{"compound": "PbHg2ZnTe4", "space_group": "No. 25", "system": "(001)-plane biaxial strain: +0.5%", "method": "HSE06 hybrid DFT", "computed band gap [eV]": 0.68}
{"compound": "MoRu2Co", "space_group": "P-6m2", "method": "DFT (PBEsol)", "computed band gap [eV]": 0.00}
{"compound": "La3MnBr3", "space_group": "No. 221", "system": "without spin polarization", "method": "DFT (PBE)", "computed band gap [eV]": 0.00}
{"compound": "ZnSnO2", "space_group": "No. 6", "method": "HSE06@PBE", "computed band gap [eV]": 0.90}
{"compound": "Pt2Hg2O7", "space_group": "No. 227", "method": "DFT (PBEsol)", "computed band gap [eV]": 0.00}
{"compound": "ZrGeO4", "space_group": "No. 65", "system": "4.5 GPa", "method": "HSE06@PBE", "computed band gap [eV]": 3.33}
{"compound": "zinc-blende SiGe", "space_group": "F-43m", "system": "-1.6% biaxial strain in the (001) plane", "experiment": "Si0.5Ge0.5 (alloy, amorphous): optical gap 1.43 eV (film, hydrogenated a-Si,Ge:H, about 50 at.% Ge, magnetron sputtered, Tauc plot)", "method": "DFT (PBEsol)", "computed band gap [eV]": 0.28}
{"compound": "NaTaN2", "space_group": "No. 166", "method": "DFT (PBEsol)", "computed band gap [eV]": 1.23}
{"compound": "Sn4S2TeSe", "space_group": "No. 6", "system": "1.5 GPa", "method": "DFT (PBEsol)", "computed band gap [eV]": 0.20}
{"compound": "Li4PCl", "space_group": "No. 166", "method": "DFT (PBEsol)", "computed band gap [eV]": 0.68}
{"compound": "Ba3Ti2SnO9", "space_group": "P4/mmm", "system": "at 4 GPa", "method": "optB88-vdW", "computed band gap [eV]": 1.81}
{"compound": "GaAl7N8", "space_group": "No. 25", "method": "r²SCAN+D4", "computed band gap [eV]": 3.79}